First-principles data

ZnSiN2 (P3m1), +1.5% uniaxial strain along [11-20], other dimensions held; r²SCAN; mean distance to the nearest neighbour 1.780 Å; shortest distance from Si to its first shell of neighbours 1.648 Å; longest distance from Si to its first shell of neighbours 1.648 Å
TaNb2TiN4 (P3m1), at the lattice parameters of TaNb2VN4; r²SCAN; mean distance to the nearest neighbour 2.183 Å; mean distance from the Ti site to its 6 nearest neighbours 2.161 Å
Nb4AsP3 (C2), +1.5% biaxial strain in the (001) plane, other dimensions held; r²SCAN; mean distance to the nearest neighbour 2.563 Å; shortest distance from P to its first shell of neighbours 2.551 Å; longest distance from P to its first shell of neighbours 2.616 Å
Ga2AlAsSb2 (Imm2), at the lattice parameters of Ga2AlPSb2; r²SCAN; mean distance to the nearest neighbour 2.497 Å; mean distance from the As site to its 4 nearest neighbours 2.454 Å
AlTe (Fm-3m), on the lattice of GaTe; r²SCAN; mean distance to the nearest neighbour 2.930 Å; mean distance from the Al site to its 6 nearest neighbours 2.930 Å
CaCo2O6 (P-31m), +2.25% uniaxial deformation along [11-20], cell otherwise fixed; r²SCAN (remark: doubtful: the cells may differ in a second way, such as a distortion that only some of them made, so their differences needn't come from the stated change); mean distance to the nearest neighbour 1.874 Å; shortest distance from Co to its first shell of neighbours 1.808 Å; longest distance from Co to its first shell of neighbours 1.851 Å
AgTi4 (I4/mmm), at the lattice parameters of AgAl4; r²SCAN; mean distance to the nearest neighbour 2.803 Å; mean distance from the Ti site to its 12 nearest neighbours 2.835 Å
Ti3Si4C7 (R3m), +2% biaxial strain in the (10-10) plane, other dimensions held; r²SCAN; mean distance to the nearest neighbour 1.949 Å; shortest distance from Ti to its first shell of neighbours 1.996 Å; longest distance from Ti to its first shell of neighbours 2.128 Å
Al5C3N (P63mc), +1% uniaxial deformation along [11-20], cell otherwise fixed; r²SCAN; mean distance to the nearest neighbour 1.926 Å; shortest distance from C to its first shell of neighbours 1.890 Å; longest distance from C to its first shell of neighbours 2.195 Å
Cs3FI2 (P-3m1), at the lattice parameters of Cs3FBr2; HSE06; mean distance to the nearest neighbour 3.382 Å; mean distance from the I site to its 6 nearest neighbours 3.669 Å
TiVGe (I4/mmm), +1% uniaxial deformation along [100], cell otherwise fixed; r²SCAN; mean distance to the nearest neighbour 2.590 Å; shortest distance from Ge to its first shell of neighbours 2.603 Å; longest distance from Ge to its first shell of neighbours 2.641 Å
cubic WO3, shear strain of +2.25% between the [001] and [110] directions; HSE06; mean distance to the nearest neighbour 1.891 Å; shortest distance from O to its first shell of neighbours 1.891 Å; longest distance from O to its first shell of neighbours 1.891 Å
InGaB2As4 (Amm2), at the lattice parameters of InGaB2P4; PBEsol; mean distance to the nearest neighbour 2.132 Å; mean distance from the As site to its first shell of neighbours 2.115 Å
SnSi3 (P2/m), on the lattice of GeSi3; r²SCAN; mean distance to the nearest neighbour 2.323 Å; mean distance from the Sn site to its 4 nearest neighbours 2.486 Å
TiSn2Se6 (C2/m), at the lattice parameters of HfSn2Se6; r2SCAN+D3(BJ); mean distance to the nearest neighbour 2.649 Å; mean distance from the Ti site to its 6 nearest neighbours 2.609 Å
Pb2Sb2O7 (C2/m), at the lattice parameters of Ca2Sb2O7; PBEsol; mean distance to the nearest neighbour 1.952 Å; mean distance from the Pb site to its 6 nearest neighbours 2.408 Å
Pb3SnSe4 (Cmmm), at the lattice parameters of Ca3SnSe4; r²SCAN; mean distance to the nearest neighbour 2.974 Å; mean distance from the Pb site to its 6 nearest neighbours 3.004 Å
La2YTi (Pmmm), at the lattice parameters of La2YSc; r²SCAN; mean distance to the nearest neighbour 3.440 Å; mean distance from the Ti site to its 12 nearest neighbours 3.535 Å
ScZrAu6 (P4/mmm), at the lattice parameters of ScZrRh6; r²SCAN; mean distance to the nearest neighbour 2.755 Å; mean distance from the Au site to its 12 nearest neighbours 2.767 Å
calcium ferrite-type SrIn2O4, +1.6% biaxial strain in (001), no Poisson relaxation; r²SCAN; mean distance to the nearest neighbour 2.240 Å; shortest distance from Sr to its first shell of neighbours 2.568 Å; longest distance from Sr to its first shell of neighbours 2.795 Å
trigonal LiNbO3, shear strain of +1.2% between the [0001] and [1-100] directions; r²SCAN; mean distance to the nearest neighbour 1.908 Å; shortest distance from Nb to its first shell of neighbours 1.870 Å; longest distance from Nb to its first shell of neighbours 2.160 Å
Zr3B4 (Immm), at the lattice parameters of Nb3B4; r²SCAN; mean distance to the nearest neighbour 2.056 Å; mean distance from the Zr site to its first shell of neighbours 2.444 Å
NaCa3Zn2 (P4mm), on the lattice of SrCa3Zn2; PBEsol; mean distance to the nearest neighbour 3.160 Å; mean distance from the Na site to its 13 nearest neighbours 3.666 Å
YSi2NbO8 (I-4m2), on the lattice of LaSi2NbO8; r²SCAN; mean distance to the nearest neighbour 1.749 Å; mean distance from the Y site to its 8 nearest neighbours 2.342 Å